HSE06 predicts that ordered Si0.2Ge0.8 [R-3m, #166] (+2% biaxial strain in the (11-20) plane) has a theoretical band gap of 0.7 eV. In experiments on unstrained Si0.2Ge0.8 (alloy, Fd-3m), the band gap is 0.86 eV (single crystal).
SCAN+rVV10 gives ordered Mg0.25Zn0.75Se [P-4m2, #115] a cell volume per atom of 23 Å^3/atom.
SevenNet-l3i5 (machine-learned potential) gives YAu2InAl [P4/nmm] (remark: without LO-TO splitting) an ω_max(Γ) of 261 1/cm.
PET-MAD-S 1.6 (machine-learned potential) gives TaPdF6 [Fm-3m, #225] a formation energy per atom of -2.7 eV per atom.